| Crystal | Symmetry | Functional | Result |
|---|---|---|---|
| HgSb₂Se₂Cl₂ | C2/m, No. 12 | r2SCAN meta-GGA | r²SCAN energy gap without spin-orbit interaction 0.91 eV |
| KLi₂VO₄ | I4̄2m, No. 121 | r²SCAN shifted to the HSE06 gap | optical absorption edge at 1 μm⁻¹ (direct transitions only) 5.52 eV; calculated absorption threshold measured from the band-gap energy 0.03 eV; optical absorption edge at 10 μm⁻¹ (direct transitions only) 5.68 eV; 589 nm absorption coefficient due to k-conserving transitions 0.00 per μm; ideal PCE at 0.5 μm absorber thickness (direct transitions only) 0.0 % |
| Fe₃Pd₄Cu | P4/mmm, No. 123 | r2SCAN meta-GGA | shear modulus μ 65.3 GPa; Young's modulus 174 GPa; Poisson coefficient 0.34; density ρ 10 g/cm³; bulk modulus 177 GPa; A_U 0.86 |
| Sr2Rh3 | Cmce | r2SCAN meta-GGA | R(450 nm) 53 %; R(550 nm) 55 %; R(633 nm) 54 %; R(650 nm) 55 % |